DFT results

Task: estimate the PBEsol result for AlAs$_2$Br$_2$V (space group I$\bar{4}$m2, tetragonal) (+3% (001) biaxial strain) (remark: doubtful).
Answer: ε$_{zz}$ (z normal to the (001) plane) -1.741 %